[r²SCAN] InAl3P3Sb (space group Amm2, no. 38): formation energy per atom = -0.45 eV/atom
[r²SCAN+D4] LiCu2SbS4 (space group I-42m, no. 121): formation energy per atom = -0.59 eV/atom
[PET-OMAD-S (machine-learned potential)] HfZr3Pd2 (space group P4mm, no. 99): formation energy per atom = -0.51 eV/atom
[GGA-PBEsol] La2InGaO6 (space group R-3, no. 148): formation energy per atom = -2.64 eV/atom
[r²SCAN+D4] BaAlBO3F2 (space group P63/m): formation energy per atom = -3.48 eV/atom
[PET-OMat-S (machine-learned potential)] Nb2V2Au3 (space group P3m1, no. 156) (remark: not the ground state): formation energy per atom = 0.15 eV/atom
[GGA-PBEsol] SrAlInSnO6 (space group R3): formation energy per atom = -2.27 eV/atom
[optB88-vdW] Sr4Pd4SbAs3 (space group Imm2, no. 44): formation energy per atom = -0.91 eV/atom
[r²SCAN+D3(BJ)] Rb2SiP2 (space group Ibam, no. 72): formation energy per atom = -0.61 eV/atom
[r²SCAN] Cd3Au2Zn (space group P4/mmm): formation energy per atom = -0.12 eV/atom
[r²SCAN] Pb2Zn2Se3Te (space group R3m): formation energy per atom = -0.54 eV/atom
[SCAN] GaAl4As5 (space group I-4m2) (remark: doubtful: it includes the strain energy of another functional's geometry): formation energy per atom = -0.56 eV/atom
[HSE] grumiplucite (HgBi2S4) (space group C2/m, no. 12): formation energy per atom = -0.34 eV/atom
[r²SCAN-L] ZrRhAl5 (space group P4/mmm, no. 123): formation energy per atom = -0.65 eV/atom
[DFT-LDA] IrNiSi (space group P42/mmc, no. 131): formation energy per atom = -0.52 eV/atom
[rev-vdW-DF2] Ti2NbC (space group C2/m, no. 12): formation energy per atom = -0.48 eV/atom